GGA-PBE gives the (010) face of modderite (cobalt monoarsenide) (3.5 Å thick) a work function of 4.91 eV.
DFT-LDA predicts that Bi1 O2 Sc1 Se1 [Cmcm, no. 63] has a mean electron effective mass of 0.52 electron masses.